{"formula": "K₅AuO₂Te", "sg": "P4/mmm", "case": "neutral tellurium-on-gold antisite, 36-atom cell", "xc": "r²SCAN", "total spin moment m_s of the cell [μ_B]": 1, "maximum local spin moment [μ_B]": 0.245}